DFT results

When the reaction Si3H8* → SiH3SiH2* + SiH3* on Ni-terminated δ-Ni2Si(100) (axes b < a < c) precovered with 2.9 CH2CHCH2 per nm² (1.05 nm² cell) is calculated with harmonic transition-state theory on r2SCAN+rVV10//rev-vdW-DF2 (remark: the same calculation in rev-vdW-DF2 missed its lab check on clean surfaces' barriers; the layer rearranges into a higher form than its reference, and a lower one may exist; an adsorbate has partly split; it may split as it lands), the log10 of the forward rate coefficient in s⁻¹ at 200 °C is 5.7, the log10 of the forward rate coefficient in s⁻¹ at 300 °C is 7.0 and the log10 of the forward rate coefficient in s⁻¹ at 400 °C is 7.9.